Simulation summary

Within DD-RSH-CAM, a Br_S center in RbPt2S3 [R-3m] is found to have a transition level above valence band (+1/0) of 1.41 eV, a transition level below conduction band (+1/0) of 1.18 eV, a transition level above valence band (0/-1) of 2.13 eV and a transition level below conduction band (0/-1) of 0.46 eV.